First-principles data

ZnGaNO in Pca2_1, #29, Se substituting for N (Se_{N}), site fraction 1/8; DFT (r2SCAN) (remark: doubtful); substitution energy 2.24 eV
CoPd2Ni in P-6m2, #187, Pt substituting for Ni (Pt_{Ni}), site fraction 1/9; DFT-PBEsol; substitution energy -0.32 eV
Cs2LiIrBr6 in P-3m1, #164, Se substituting for Br (Se_{Br}), site fraction 1/18; hybrid DFT (HSE06); substitution energy 1.76 eV
wurtzite zinc monosulfide in P6_3mc, #186, C substituting for Zn (C_{Zn}), site fraction 1/24; MACE-MPA-0+D3(BJ) (machine-learned potential); substitution energy 5.53 eV
BaCo2N2 in I4/mcm, #140, B substituting for N (B_{N}), site fraction 1/12; hybrid DFT (HSE06); substitution energy 1.03 eV
LaBS3 in C2/m, no. 12, zinc dopant on a boron site, 1 out of 8; PET-OMAD-S (machine-learned potential); substitution energy 0.11 eV
In3Ga2AsSb4 in P1, #1, Mg substituting for In (Mg_{In}) (next to 1 As and 3 Sb), site fraction 1/9; PET-MAD-S 1.6 (machine-learned potential); substitution energy -0.16 eV
Ta4RhCo in P4/mcc, #124, Fe substituting for Co (Fe_{Co}), site fraction 1/4; r²SCAN+rVV10; substitution energy 0.60 eV